Simulation summary

| Compound | System | Method | Remark | Result |
|---|---|---|---|---|
| m-Hf₀.₅Zr₀.₅O₂ (1̄11) slab in vacuum (P21/c, 6 cation layers) | alternate hafnium and zirconium planes, bare faces, 1 magnesium in place of hafnium and 1 oxygen vacancy per 44 Å² cell, dopants in the first cation layer from the surface | LDA on r2SCAN+rVV10 geometries | not checked against measurements | Mg incorporation energy from rock salt MgO with monoclinic HfO₂ formed 0.316 eV per Mg; change in vacuum-level offset upon doping (face nearer the dopants minus far face) -0.26 eV |
| free-standing (101)-oriented anatase TiO₂ film (I41/amd, 6 cation layers thick) | p(2×1), clean surfaces, 1 substitutional Mg at Ti sites with 1 O vacancy per 39 Å² cell, dopants in the surface cation layer | LDA on r2SCAN+rVV10 geometries | not checked against measurements | solution energy (taking up rock-salt MgO and giving off rutile TiO2) 0.736 eV per Mg; change in vacuum-level offset upon doping (face nearer the dopants minus far face) -0.51 eV |